Calculated properties

| Crystal | Symmetry | Theory | Onset of strong absorption (10 per μm) [eV] | Reflectance at 589 nm [%] | Refractive index at 589 nm | Extinction coefficient at 589 nm | Refractive index at 193 nm | Extinction coefficient at 193 nm | lab value |
|---|---|---|---|---|---|---|---|---|---|
| CsTl3Cd2Ti2O8 | P-4 | r2SCAN | 3.163 | 15.91 | 2.327 | 0.000 | 2.136 | 1.226 | - |
| AlGa7C6 | Pm, no. 6 | r2SCAN0 | 4.030 | 24.12 | 2.931 | 0.000 | 3.162 | 2.537 | - |
| CaMg2Al2N4 | Cm, no. 8 | v2-sregTM | 3.634 | 17.05 | 2.407 | 0.000 | 2.100 | 1.184 | - |
| Cd2ZrO4 | P4_322, no. 95 | PBEsol | 3.241 | 17.07 | 2.408 | 0.020 | 1.962 | 1.080 | - |
| AgLiCdSiSe4 | I-4, no. 82 | optB86b-vdW | 2.288 | 27.06 | 3.139 | 0.290 | 2.247 | 1.753 | - |
| ST12 silicon | - | HSE06 | 2.396 | 46.26 | 5.253 | 0.064 | 1.108 | 3.034 | Si (Fd-3m): refractive index 3.42 (mid-infrared) |
| CaF2 | Fm-3m | r2SCAN0 | 11.07 | 2.993 | 1.418 | 0.000 | 1.473 | 0.000 | refractive index 1.434 (fluorspar, at 589 nm) |
| OsGe | P2_13, no. 198 | GW (G0W0 from PBEsol) | 1.186 | 48.56 | 4.847 | 1.871 | 3.230 | 2.714 | - |
| Sc2TaNbO8 | P2, no. 3 | BEEF-vdW | 3.864 | 17.66 | 2.449 | 0.000 | 1.840 | 1.582 | - |
| Cs3KTe2Cl8I4 | P-4m2 | RS-DDH | 3.731 | 12.52 | 2.095 | 0.000 | 1.612 | 1.053 | - |
| Ca4H3F5 | P-43m | PBEsol | 5.135 | 7.002 | 1.720 | 0.000 | 1.890 | 0.418 | - |
| CsRbLiSb | P2_1/m, no. 11 | HSE06 | 2.192 | 28.01 | 3.201 | 0.372 | 0.980 | 0.939 | - |
| Na3AsS4 (sodium thioarsenate) | Pmn2_1, no. 31 | mTASK | 4.412 | 7.610 | 1.762 | 0.000 | 2.501 | 0.648 | - |
| ZnMoO4 (zinc molybdate) | C2/c, no. 15 | PBEsol | 3.034 | 22.79 | 2.827 | 0.000 | 2.136 | 1.056 | - |
| SrSnH6 | R-3, no. 148 | HSE06 | 3.884 | 14.94 | 2.260 | 0.000 | 2.567 | 1.417 | - |
| Ag2CdSnS3Se | Cm, no. 8 | r2SCAN | 2.011 | 23.18 | 2.749 | 0.509 | 2.352 | 1.570 | - |